First-principles data

Formula, System, Theory, Result
"hydroxylated monoclinic HfO2(-111) slab carrying 2.3 terminal OH groups, 2.3 bridging OH groups and 2.3 H2O molecules per square nanometer of surface", "surface Hf atom (bonded to 6 O, and to N of the adsorbate; 1.9 Å below the adsorbate-free surface's top heavy atom) beside intact adsorbed pyridine, areal coverage of 0.76 per square nanometer", r²SCAN on r²SCAN+rVV10 geometries, "Bader charge of Hf (ground state) 2.66 e; Bader charge of Hf (with the core hole, counting its charge) 2.80 e"
bare hexagonal La2O3(0001), "Hf atom (bonded to 4 N, and to O of the surface) of intact adsorbed Hf(NMe2)4, coverage 0.83 per nm²", r²SCAN on r²SCAN+rVV10 geometries, Bader charge of Hf (ground state) 2.41 e